BaSrRhH5 [Imm2] (+1.2% uniaxial strain along [100]) was studied in r²SCAN, where its electron effective mass equals 0.67 electron masses.

Within HSE06+D3, LaFBr2 [R3m] (on the lattice of LaFI2) (remark: doubtful) is found to have an electron effective mass of 1.22 electron masses.

C2H8ClNOGe [P-1] (at 3 GPa) was studied in r²SCAN+D3(BJ), where its electron effective mass equals 1.16 electron masses.

Ti2GeSiO8 [I-4] (on the lattice of Zr2GeSiO8) was studied in MS2, where its electron effective mass equals 2.09 electron masses.